Relaxed structures from a DFT study of interstitial C near the interface of Al2O3 on 4H-SiC(0001)

They can include metastable forms and reference structures, such as a clean host or a free molecule. Learned potentials proposed many of the starting structures, and made any amorphous part.

A periodic cell (Al50C76H4O81Si75, charge -2), relaxed in r2SCAN:
286
Lattice="11.0974 0 0 -0.4268 11.0892 0 0.2194 0.2714 24.2736" pbc="T T T"
C 8.161 0.779 0.128
C 10.303 3.066 0.229
C 7.291 3.729 0.22
C 4.261 4.421 0.175
C 6.464 6.638 0.217
C 0.408 8.19 0.217
C 5.565 9.612 0.168
C 0.037 0.073 0.296
C 5.154 1.5 0.31
C 3.408 7.503 0.255
C 8.65 8.894 0.268
C 2.567 10.459 0.256
C 2.194 2.321 0.364
C 1.273 5.222 0.396
C 9.437 5.962 0.431
Si 6.465 0.246 0.794
Si 8.583 2.504 0.792
Si 5.585 3.253 0.839
Si 4.717 6.176 0.751
Si 6.866 8.384 0.783
Si 0.438 1.825 0.877
Si 7.707 5.433 0.899
Si 1.683 7.007 0.86
Si 3.901 9.194 0.88
Si 0.853 9.879 0.873
Si 8.979 10.665 0.856
Si 3.468 1.053 0.966
Si 2.619 4.038 0.998
Si 9.889 7.683 0.992
Si 10.682 4.726 1.058
C 6.447 0.283 2.716
C 8.577 2.509 2.724
C 5.58 3.255 2.745
C 4.713 6.213 2.694
C 6.883 8.424 2.706
C 3.45 1.043 2.812
C 0.47 1.792 2.772
C 2.598 4.01 2.842
C 7.709 5.458 2.786
C 1.731 6.956 2.768
C 9.858 7.692 2.843
C 3.868 9.191 2.76
C 0.894 9.912 2.766
C 9.002 10.654 2.752
C 10.694 4.729 2.885
Si 5.162 7.935 3.348
Si 1.734 0.545 3.408
Si 9.846 1.29 3.388
Si 6.869 2.014 3.361
Si 3.891 2.774 3.427
Si 8.972 4.222 3.431
Si 5.994 4.984 3.381
Si 3.026 5.748 3.406
Si 8.136 7.191 3.405
Si 2.167 8.68 3.401
Si 10.278 9.428 3.412
Si 7.293 10.148 3.37
Si 4.322 10.896 3.4
Si 0.889 3.499 3.455
Si 0.04 6.467 3.458
C 1.737 0.546 5.292
C 9.845 1.292 5.284
C 6.86 2.019 5.267
C 3.881 2.767 5.305
C 0.89 3.501 5.325
C 8.983 4.235 5.314
C 5.997 4.987 5.278
C 3.023 5.736 5.296
C 0.037 6.464 5.33
C 8.135 7.2 5.295
C 5.156 7.938 5.257
C 2.168 8.679 5.291
C 10.277 9.429 5.295
C 7.288 10.151 5.268
C 4.305 10.895 5.284
Si 6.437 0.292 5.908
Si 3.448 1.037 5.916
Si 0.456 1.774 5.926
Si 8.556 2.512 5.926
Si 5.591 3.261 5.915
Si 2.602 4.006 5.927
Si 10.698 4.733 5.941
Si 7.705 5.476 5.924
Si 4.729 6.222 5.92
Si 1.745 6.959 5.94
Si 9.845 7.702 5.926
Si 6.855 8.433 5.915
Si 3.879 9.168 5.913
Si 0.887 9.909 5.923
Si 8.99 10.654 5.913
C 6.426 0.288 7.785
C 3.444 1.039 7.787
C 0.455 1.774 7.796
C 8.551 2.515 7.809
C 5.594 3.267 7.796
C 2.6 4.006 7.801
C 10.699 4.734 7.814
C 7.714 5.484 7.801
C 4.729 6.221 7.804
C 1.742 6.953 7.816
C 9.846 7.706 7.798
C 6.85 8.435 7.798
C 3.871 9.169 7.797
C 0.886 9.901 7.797
C 8.986 10.656 7.791
Si 8.117 0.783 8.438
Si 5.16 1.535 8.415
Si 2.167 2.279 8.419
Si 10.264 3 8.432
Si 4.311 4.492 8.441
Si 1.315 5.229 8.448
Si 9.42 5.987 8.439
Si 8.556 8.931 8.439
Si 2.59 10.402 8.435
Si 10.703 11.131 8.426
Si 7.292 3.774 8.463
Si 6.437 6.71 8.453
Si 3.448 7.451 8.457
Si 0.457 8.178 8.454
Si 5.57 9.658 8.463
C 8.092 0.776 10.321
C 5.154 1.544 10.27
C 2.165 2.291 10.296
C 10.252 2.993 10.309
C 4.31 4.482 10.332
C 1.314 5.218 10.338
C 9.439 6.006 10.302
C 6.442 6.71 10.327
C 3.438 7.446 10.345
C 0.466 8.168 10.345
C 8.552 8.939 10.311
C 2.582 10.409 10.314
C 10.705 11.122 10.299
C 7.304 3.796 10.376
C 5.552 9.648 10.361
Si 3.444 1.054 10.887
Si 0.462 1.766 10.887
Si 8.537 2.494 10.899
Si 5.601 3.246 10.94
Si 2.594 4.004 10.93
Si 10.681 4.739 10.916
Si 4.743 6.22 10.944
Si 8.976 10.661 10.905
Si 6.366 0.285 10.994
Si 7.764 5.559 11.028
Si 1.742 6.926 10.98
Si 9.841 7.728 10.965
Si 6.847 8.431 11.001
Si 3.841 9.173 10.997
Si 0.889 9.895 10.955
H 0.505 1.721 12.359
H 4.726 6.197 12.431
O 3.477 1.155 12.508
O 8.458 2.387 12.543
O 10.63 4.731 12.501
O 9.08 10.744 12.531
O 6.146 0.306 12.599
O 5.599 3.148 12.594
O 2.699 4.021 12.601
O 7.972 5.796 12.631
O 1.848 6.885 12.635
O 9.746 7.912 12.612
O 6.897 8.317 12.596
O 3.661 9.246 12.63
O 0.865 9.727 12.595
Al 3.874 2.847 13.473
Al 8.091 7.448 13.567
Al 9.54 4.198 13.733
Al 2.128 8.545 13.677
Al 10.157 9.449 13.691
Al 4.257 11.07 13.675
Al 9.57 1.055 13.764
Al 7.066 2.52 13.79
Al 2.583 5.464 13.972
O 10.363 2.643 14.123
O 7.943 3.916 14.511
O 10.4 11.091 14.474
O 7.994 1.053 14.635
O 4.003 4.529 14.622
O 8.698 8.905 14.614
O 2.765 10.145 14.69
C 4.593 1.691 14.762
O 2.869 7.131 14.758
O 0.525 8.885 14.787
O 1.865 1.562 14.874
Al 1.043 10.945 14.894
O 1.315 4.526 14.995
O 5.858 2.621 15.081
Al 0.715 2.787 15.09
O 9.883 5.324 15.081
O 5.289 10.241 15.184
O 7.664 6.822 15.261
Al 8.046 5.16 15.781
Al 6.714 11.133 15.772
Al 4.93 3.912 15.955
Al 0.224 5.479 16.054
Al 3.902 9.537 16.1
Al 8.17 8.391 16.233
Al 4.754 1.23 16.536
Al 2.864 7.129 16.541
O 0.941 6.933 16.606
Al 0.405 8.632 16.616
O 10.955 2.418 16.671
O 0.619 10.654 16.688
O 6.506 4.382 16.78
O 4.578 7.967 16.831
O 2.342 8.854 16.936
O 7.458 10.005 16.922
O 6.475 1.191 17.082
O 9.726 8.466 17.17
O 4.328 2.812 17.335
O 9.032 5.107 17.348
O 3.637 10.906 17.314
O 3.193 5.668 17.438
Al 0.32 0.973 17.564
Al 6.896 2.866 17.718
O 0.421 4.697 17.713
O 7.33 7.439 17.742
Al 10.088 3.595 17.809
Al 1.954 10.408 17.935
O 8.585 2.62 18.117
Al 5.647 7.738 18.199
O 1.954 1.174 18.331
Al 8.707 6.509 18.369
Al 1.929 5.209 18.501
O 9.776 11.243 18.604
Al 3.349 2.231 18.665
O 0.593 9.053 18.657
Al 7.099 10.334 18.669
O 5.561 9.452 18.913
Al 9.914 9.118 18.964
O 10.659 2.636 19.29
O 2.42 3.6 19.329
Al 9.199 1.459 19.417
O 6.245 3.426 19.395
O 4.619 1.202 19.543
O 5.408 6.433 19.528
O 9.829 7.291 19.474
O 2.59 10.082 19.548
O 7.412 0.817 19.618
O 8.215 9.368 19.617
Al 4.272 10.469 19.596
O 8.179 5.51 19.766
O 1.625 6.453 19.787
Al 6.52 5.093 19.919
Al 1.765 8.371 19.855
Al 1.032 2.86 20.156
Al 5.982 2.011 20.463
O 3.429 8.126 20.523
Al 9.419 6.293 20.936
O 1.529 1.366 21.049
Al 4.438 6.872 21.018
O 10.239 9.696 21.009
O 9.634 1.167 21.232
O 0.662 4.185 21.232
Al 8.525 9.191 21.4
O 4.535 10.325 21.403
Al 11.169 0.273 21.492
Al 1.477 5.825 21.484
O 4.45 2.571 21.627
O 3.418 5.486 21.626
O 1.386 8.936 21.566
O 8.263 7.406 21.713
O 7.21 2.321 21.839
O 6.456 5.135 21.778
O 10.959 6.803 21.816
O 5.715 7.866 21.857
O 9.223 4.679 22.039
Al 3.047 9.329 21.962
O 7.28 10.348 21.991
Al 3.022 1.437 22.098
Al 8.268 0.929 22.386
Al 7.642 3.947 22.528
Al -0.032 8.508 22.538
Al 5.747 9.59 22.463
Al 3.939 4.066 22.608
Al 6.872 6.776 22.557
Al 10.815 4.21 22.748
O 2.755 10.951 23.006
O 0.39 0.343 23.15
O 3.521 8.069 23.108
O 9.35 9.134 23.137
O 2.605 2.804 23.167
O 1.226 5.24 23.249
H 5.353 1.77 23.491
H 9.713 6.286 23.618

A periodic cell (Al50C76H4O81Si75, charge -2), relaxed in r2SCAN:
286
Lattice="11.0974 0 0 -0.4268 11.0892 0 0.2194 0.2714 24.2736" pbc="T T T"
C 8.188 0.765 0.147
C 10.342 3.08 0.225
C 7.318 3.709 0.241
C 4.288 4.415 0.169
C 6.493 6.634 0.201
C 0.463 8.191 0.174
C 5.606 9.586 0.239
C 0.038 0.096 0.303
C 5.187 1.472 0.3
C 2.23 2.291 0.344
C 3.475 7.496 0.293
C 8.688 8.889 0.286
C 2.65 10.324 0.263
C 1.31 5.222 0.398
C 9.471 5.958 0.436
Si 6.499 0.229 0.804
Si 8.623 2.489 0.792
Si 5.604 3.224 0.83
Si 4.755 6.164 0.758
Si 6.904 8.375 0.807
Si 0.931 9.897 0.828
Si 3.485 0.941 0.871
Si 0.471 1.828 0.875
Si 7.737 5.423 0.888
Si 1.736 7.002 0.854
Si 9.01 10.661 0.892
Si 2.651 4.009 0.988
Si 9.937 7.682 0.975
Si 3.931 9.185 0.965
Si 10.719 4.721 1.061
C 6.476 0.27 2.74
C 8.615 2.494 2.738
C 5.608 3.235 2.749
C 4.752 6.193 2.713
C 6.92 8.402 2.737
C 3.478 1.019 2.779
C 0.502 1.784 2.785
C 2.628 3.994 2.844
C 7.742 5.445 2.788
C 1.769 6.951 2.776
C 9.902 7.681 2.842
C 3.919 9.162 2.837
C 0.905 9.905 2.763
C 9.019 10.637 2.791
C 10.73 4.72 2.896
Si 1.771 0.531 3.397
Si 9.882 1.276 3.399
Si 6.902 1.998 3.362
Si 3.916 2.74 3.408
Si 9.007 4.209 3.43
Si 6.027 4.962 3.381
Si 3.061 5.731 3.405
Si 8.178 7.175 3.406
Si 5.202 7.913 3.377
Si 2.195 8.678 3.407
Si 10.31 9.418 3.417
Si 7.318 10.133 3.391
Si 4.346 10.888 3.41
Si 0.922 3.485 3.46
Si 0.078 6.457 3.457
C 1.772 0.533 5.307
C 9.885 1.278 5.311
C 6.897 2.005 5.282
C 3.912 2.749 5.31
C 0.924 3.487 5.344
C 9.019 4.22 5.325
C 6.035 4.967 5.29
C 3.058 5.718 5.311
C 0.071 6.449 5.342
C 8.176 7.183 5.308
C 5.197 7.917 5.29
C 2.195 8.666 5.311
C 10.309 9.413 5.315
C 7.318 10.136 5.299
C 4.336 10.889 5.309
Si 6.469 0.282 5.919
Si 3.48 1.026 5.929
Si 0.497 1.76 5.945
Si 8.594 2.498 5.933
Si 5.624 3.241 5.915
Si 2.635 3.985 5.935
Si 10.732 4.719 5.948
Si 7.742 5.46 5.925
Si 4.768 6.202 5.924
Si 1.777 6.944 5.942
Si 9.881 7.687 5.933
Si 6.896 8.414 5.927
Si 3.912 9.156 5.915
Si 0.918 9.897 5.932
Si 9.025 10.639 5.926
C 6.462 0.279 7.811
C 3.479 1.028 7.821
C 0.5 1.762 7.842
C 8.589 2.5 7.83
C 5.627 3.247 7.81
C 2.634 3.984 7.828
C 10.731 4.718 7.837
C 7.752 5.468 7.814
C 4.77 6.203 7.815
C 1.773 6.934 7.83
C 9.88 7.691 7.818
C 6.894 8.417 7.82
C 3.907 9.154 7.814
C 0.92 9.89 7.823
C 9.026 10.643 7.821
Si 5.192 1.52 8.44
Si 4.347 4.478 8.438
Si 3.483 7.428 8.444
Si 2.626 10.39 8.447
Si 8.157 0.769 8.451
Si 2.214 2.261 8.473
Si 10.298 2.985 8.457
Si 7.326 3.759 8.461
Si 1.346 5.207 8.46
Si 9.455 5.973 8.454
Si 6.479 6.691 8.461
Si 0.489 8.164 8.459
Si 8.597 8.919 8.456
Si 5.614 9.642 8.458
Si 10.741 11.119 8.455
C 8.133 0.76 10.348
C 5.191 1.532 10.316
C 10.278 2.976 10.348
C 4.349 4.479 10.323
C 9.47 5.996 10.329
C 3.471 7.415 10.337
C 8.591 8.932 10.343
C 2.624 10.389 10.338
C 2.227 2.273 10.403
C 7.33 3.784 10.379
C 1.341 5.196 10.362
C 6.489 6.69 10.354
C 0.493 8.154 10.361
C 5.601 9.63 10.361
C 10.747 11.11 10.352
Si 0.495 1.761 10.934
Si 8.547 2.484 10.92
Si 5.622 3.255 10.934
Si 4.782 6.203 10.944
Si 3.892 9.132 10.932
Si 9.013 10.652 10.94
Si 6.415 0.268 10.995
Si 3.508 1.012 10.986
Si 2.655 4.021 10.967
Si 10.707 4.724 10.953
Si 7.804 5.525 11.04
Si 1.766 6.909 10.958
Si 9.87 7.718 10.993
Si 6.889 8.409 11.01
Si 0.932 9.87 10.97
H 0.513 1.728 12.414
H 4.761 6.197 12.432
O 10.602 4.711 12.539
O 6.19 0.26 12.616
O 3.625 0.939 12.63
O 8.367 2.401 12.565
O 5.595 3.239 12.597
O 2.841 4.185 12.623
O 1.853 6.892 12.624
O 6.926 8.272 12.611
O 3.773 9.163 12.588
O 0.931 9.674 12.62
O 9.089 10.75 12.588
O 8.052 5.681 12.685
O 9.75 7.921 12.654
Al 4.258 10.741 13.456
Al 9.277 4.304 13.646
Al 8.115 7.467 13.628
Al 2.121 8.48 13.636
Al 4.063 3.146 13.707
Al 10.122 9.489 13.715
Al 9.543 1.126 13.773
Al 6.895 2.433 13.82
Al 2.555 5.539 13.932
O 10.2 2.751 14.122
O 10.568 11.247 14.4
C 2.41 2.263 14.571
O 7.708 3.868 14.585
O 2.775 9.966 14.61
O 7.964 1.075 14.657
O 5.249 2.14 14.688
O 2.866 7.163 14.738
O 8.696 8.935 14.678
O 4.003 4.654 14.772
O 0.464 8.889 14.837
O 1.215 4.737 14.92
Al 1.077 10.696 14.946
Al 0.587 3.018 14.956
O 9.715 5.384 15.039
O 5.121 10.564 15.143
O 2.688 1.171 15.206
O 7.532 6.882 15.277
Al 7.809 5.191 15.781
Al 6.658 11.258 15.844
Al 0.083 5.628 15.973
Al 3.87 9.628 16.131
Al 4.636 1.374 16.181
Al 8.077 8.43 16.313
Al 4.441 4.472 16.47
Al 2.873 7.234 16.504
O 11.029 2.474 16.58
O 0.991 6.958 16.639
Al 0.367 8.65 16.729
O 0.57 10.645 16.683
O 6.228 4.418 16.763
O 4.568 8.057 16.813
O 6.3 1.393 16.912
O 2.328 8.922 16.924
O 7.353 10.072 16.937
O 4.018 2.822 17.133
O 3.524 11.09 17.116
O 9.677 8.472 17.189
O 8.807 5.134 17.304
O 3.243 5.612 17.274
Al 0.256 1.001 17.499
O 0.275 4.795 17.583
Al 6.81 2.927 17.668
Al 9.954 3.65 17.691
O 7.192 7.536 17.826
O 8.502 2.612 17.915
Al 1.958 10.501 17.914
O 1.863 1.16 18.306
Al 1.819 5.283 18.363
Al 8.502 6.477 18.417
Al 5.407 7.84 18.413
O 10.097 0.298 18.471
Al 3.251 2.199 18.619
O 0.589 8.989 18.642
Al 7.156 10.354 18.75
Al 9.945 8.938 19.027
O 5.575 9.607 19.006
O 2.299 3.675 19.122
O 10.451 2.878 19.246
O 6.17 3.395 19.336
Al 9.171 1.525 19.391
O 9.758 7.179 19.434
O 5.47 6.281 19.507
O 2.568 10.083 19.488
O 7.386 0.883 19.553
O 4.536 1.177 19.566
O 3.752 7.959 19.625
O 1.634 6.486 19.659
Al 1.967 8.363 19.745
O 8.333 9.425 19.678
O 8.158 5.397 19.791
Al 4.214 10.422 19.833
Al 0.846 3.172 20.04
Al 6.509 4.994 20.004
Al 5.95 2.005 20.448
O 1.299 1.788 20.93
Al 4.399 6.913 20.854
Al 9.373 6.228 20.952
O 9.661 1.043 21.129
O 10.441 9.624 21.097
O 0.616 4.45 21.163
Al 0.324 0.313 21.541
O 4.379 2.681 21.53
Al 1.461 6.077 21.464
Al 8.574 9.211 21.483
O 3.393 5.615 21.603
O 1.739 8.377 21.572
O 4.338 10.28 21.618
O 8.221 7.398 21.671
O 7.222 2.285 21.814
O 6.458 5.071 21.824
O 10.864 6.813 21.799
O 5.666 7.828 21.753
Al 2.829 1.6 21.851
O 7.215 10.299 22.004
O 1.786 11.034 21.999
O 9.218 4.655 22.064
Al 8.355 0.872 22.373
Al 6.827 6.763 22.521
Al 0.044 8.466 22.455
Al 5.641 9.497 22.55
Al 7.658 3.893 22.561
Al 3.905 4.145 22.582
Al 2.793 9.701 22.6
Al 10.86 4.281 22.737
O 2.595 2.827 23.146
O 11.021 0.535 23.199
O 1.252 5.319 23.239
O 3.701 8.222 23.176
O 9.364 9.086 23.156
H 5.399 1.736 23.478
H 9.741 6.288 23.623

A periodic cell (Al50C76H4O81Si75, charge -2), relaxed in r2SCAN:
286
Lattice="11.0974 0 0 -0.4268 11.0892 0 0.2194 0.2714 24.2736" pbc="T T T"
C 8.162 0.785 0.117
C 10.312 3.067 0.212
C 7.299 3.736 0.208
C 4.265 4.428 0.172
C 6.468 6.645 0.216
C 0.416 8.196 0.203
C 5.567 9.618 0.17
C 0.038 0.079 0.287
C 5.159 1.506 0.31
C 3.411 7.509 0.265
C 8.658 8.902 0.258
C 2.569 10.47 0.262
C 2.197 2.325 0.368
C 1.277 5.224 0.368
C 9.443 5.968 0.422
Si 6.47 0.254 0.794
Si 8.591 2.508 0.782
Si 5.593 3.259 0.834
Si 4.722 6.18 0.754
Si 6.873 8.391 0.781
Si 0.443 1.828 0.877
Si 7.714 5.438 0.894
Si 1.686 7.006 0.854
Si 3.904 9.201 0.886
Si 0.857 9.886 0.87
Si 8.982 10.672 0.85
Si 3.474 1.061 0.97
Si 2.622 4.043 0.995
Si 10.689 4.727 1.04
Si 9.897 7.688 0.982
C 6.456 0.287 2.718
C 8.589 2.511 2.72
C 5.59 3.258 2.743
C 4.721 6.215 2.697
C 6.893 8.428 2.705
C 3.459 1.048 2.817
C 0.479 1.793 2.774
C 2.605 4.013 2.842
C 7.72 5.461 2.782
C 1.737 6.956 2.765
C 9.868 7.695 2.837
C 3.876 9.196 2.765
C 0.902 9.916 2.767
C 9.01 10.658 2.751
C 10.706 4.729 2.874
Si 5.172 7.938 3.349
Si 1.745 0.548 3.415
Si 9.858 1.293 3.393
Si 6.881 2.018 3.361
Si 3.901 2.778 3.432
Si 8.985 4.224 3.428
Si 6.006 4.985 3.382
Si 3.033 5.748 3.41
Si 8.147 7.193 3.401
Si 2.173 8.681 3.402
Si 10.287 9.431 3.413
Si 7.304 10.153 3.372
Si 4.331 10.901 3.407
Si 0.898 3.5 3.459
Si 0.048 6.467 3.455
C 1.753 0.546 5.304
C 9.865 1.293 5.294
C 6.877 2.022 5.269
C 3.895 2.768 5.314
C 0.905 3.5 5.334
C 9 4.235 5.313
C 6.013 4.986 5.279
C 3.034 5.731 5.303
C 0.048 6.461 5.33
C 8.15 7.2 5.292
C 5.168 7.939 5.257
C 2.178 8.677 5.295
C 10.29 9.429 5.299
C 7.303 10.154 5.27
C 4.318 10.899 5.293
Si 6.454 0.297 5.913
Si 3.463 1.04 5.934
Si 0.477 1.775 5.947
Si 8.575 2.513 5.932
Si 5.608 3.26 5.923
Si 2.614 4.001 5.946
Si 7.721 5.475 5.924
Si 4.743 6.219 5.918
Si 1.754 6.955 5.946
Si 9.859 7.701 5.93
Si 6.872 8.433 5.91
Si 3.89 9.169 5.914
Si 0.901 9.908 5.932
Si 9.006 10.656 5.921
Si 10.713 4.732 5.951
C 6.447 0.293 7.792
C 3.465 1.039 7.813
C 0.486 1.773 7.829
C 8.574 2.514 7.816
C 5.614 3.263 7.805
C 2.617 3.995 7.828
C 10.717 4.731 7.828
C 7.734 5.48 7.801
C 4.746 6.216 7.798
C 1.753 6.944 7.825
C 9.862 7.703 7.803
C 6.871 8.433 7.789
C 3.885 9.167 7.798
C 0.905 9.899 7.809
C 9.008 10.657 7.802
Si 8.14 0.786 8.449
Si 5.18 1.534 8.441
Si 4.331 4.489 8.45
Si 6.455 6.708 8.443
Si 3.463 7.44 8.444
Si 8.574 8.93 8.441
Si 5.592 9.656 8.445
Si 10.726 11.128 8.447
Si 2.2 2.272 8.483
Si 10.285 2.997 8.452
Si 7.315 3.77 8.472
Si 1.332 5.217 8.476
Si 9.437 5.983 8.451
Si 0.471 8.176 8.464
Si 2.608 10.403 8.453
C 8.122 0.781 10.337
C 5.188 1.543 10.303
C 10.278 2.986 10.326
C 4.34 4.483 10.332
C 9.451 6.002 10.316
C 6.459 6.708 10.31
C 3.452 7.426 10.327
C 8.567 8.939 10.314
C 5.576 9.643 10.33
C 2.607 10.403 10.338
C 10.733 11.115 10.324
C 2.218 2.275 10.402
C 7.33 3.791 10.383
C 1.333 5.199 10.375
C 0.476 8.166 10.36
Si 0.482 1.76 10.93
Si 8.566 2.499 10.935
Si 10.687 4.731 10.949
Si 4.768 6.215 10.936
Si 3.872 9.142 10.934
Si 8.998 10.659 10.917
Si 6.405 0.272 10.989
Si 3.513 1.028 10.997
Si 5.625 3.258 10.957
Si 2.651 4.013 11.008
Si 7.767 5.552 11.031
Si 1.753 6.919 10.972
Si 9.845 7.722 10.974
Si 6.857 8.425 10.983
Si 0.913 9.887 10.983
H 0.47 1.702 12.399
H 4.756 6.22 12.421
O 10.568 4.714 12.528
O 9.082 10.742 12.544
O 6.197 0.214 12.597
O 3.695 0.978 12.623
O 8.5 2.413 12.589
O 5.642 3.214 12.604
O 7.903 5.791 12.636
O 1.853 6.904 12.624
O 9.711 7.902 12.62
O 6.858 8.316 12.58
O 3.745 9.17 12.584
O 0.909 9.711 12.631
O 2.848 4.119 12.66
Al 4.244 10.74 13.45
Al 8.008 7.403 13.567
Al 2.088 8.469 13.666
Al 10.007 9.415 13.703
Al 9.607 1.083 13.821
Al 7.013 2.485 13.828
Al 4.092 3.012 13.828
Al 9.559 4.109 13.806
Al 2.625 5.474 13.968
O 10.488 2.631 14.193
O 1.743 1.27 14.508
O 10.296 10.992 14.544
O 7.91 3.845 14.595
O 8.586 8.865 14.605
O 2.735 10.003 14.627
O 8.007 1.076 14.652
O 2.872 7.144 14.745
O 5.511 2.239 14.765
O 4.118 4.683 14.763
O 0.454 8.812 14.808
Al 0.947 10.696 14.811
O 1.295 4.673 14.921
Al 0.989 2.796 15.117
O 9.816 5.359 15.075
O 5.111 10.525 15.104
C 2.865 2.12 15.165
O 7.553 6.816 15.264
Al 7.045 0.183 15.787
Al 7.954 5.169 15.781
Al 0.192 5.533 15.989
Al 4.535 1.498 16.103
Al 3.838 9.666 16.101
Al 8.089 8.399 16.232
Al 4.559 4.516 16.451
Al 2.87 7.207 16.503
O 10.996 2.398 16.644
O 1.001 6.926 16.678
Al 0.374 8.628 16.68
O 0.603 10.635 16.652
O 6.369 4.488 16.773
O 4.572 8.039 16.807
O 2.342 8.896 16.943
O 7.317 10.033 16.878
O 6.321 1.32 16.962
O 9.672 8.47 17.156
O 3.539 11.114 17.157
O 4.381 2.946 17.329
O 8.96 5.114 17.335
O 3.302 5.609 17.308
Al 0.251 0.932 17.508
O 0.382 4.706 17.623
Al 6.742 2.913 17.661
Al 10.039 3.578 17.72
O 7.295 7.468 17.744
Al 1.957 10.488 17.878
O 8.488 2.643 18.035
Al 5.63 7.806 18.207
O 1.835 1.142 18.392
Al 1.903 5.188 18.393
Al 8.677 6.518 18.356
Al 3.308 2.163 18.487
O 9.675 11.255 18.546
O 0.549 9.057 18.639
Al 7.075 10.362 18.653
O 5.524 9.495 18.913
Al 9.871 9.129 18.971
O 2.389 3.579 19.182
O 10.575 2.687 19.26
Al 9.13 1.508 19.362
O 6.199 3.476 19.392
O 2.629 10.048 19.439
O 4.563 1.227 19.529
O 5.372 6.467 19.511
O 9.809 7.299 19.452
O 7.356 0.84 19.581
O 8.163 9.364 19.604
Al 4.27 10.52 19.627
O 1.675 6.438 19.687
O 8.155 5.541 19.767
Al 1.76 8.415 19.823
Al 6.5 5.127 19.922
Al 1.016 2.834 20.049
Al 5.922 2.06 20.445
O 3.377 8.125 20.575
Al 9.424 6.304 20.92
O 1.496 1.382 21.04
Al 4.425 6.891 21.029
O 10.197 9.72 20.964
O 9.601 1.18 21.195
O 0.7 4.163 21.18
Al 1.497 5.807 21.411
Al 8.502 9.205 21.39
O 4.506 10.333 21.415
Al 11.138 0.292 21.477
O 1.357 9.043 21.53
O 4.432 2.581 21.631
O 3.42 5.483 21.604
O 11.004 6.829 21.75
O 8.272 7.416 21.715
O 7.192 2.345 21.815
O 6.456 5.16 21.777
O 5.713 7.881 21.851
O 9.249 4.689 22.02
Al 3.021 9.34 21.993
O 7.259 10.365 21.98
Al 2.988 1.456 22.086
Al 8.25 0.951 22.364
Al 7.653 3.962 22.51
Al -0.026 8.522 22.518
Al 5.734 9.605 22.466
Al 3.928 4.071 22.608
Al 6.875 6.793 22.558
Al 10.849 4.183 22.708
O 2.742 10.971 23.013
O 0.364 0.352 23.137
O 3.513 8.071 23.116
O 9.354 9.148 23.121
O 2.592 2.815 23.171
O 1.227 5.246 23.215
H 5.352 1.773 23.49
H 9.72 6.282 23.608
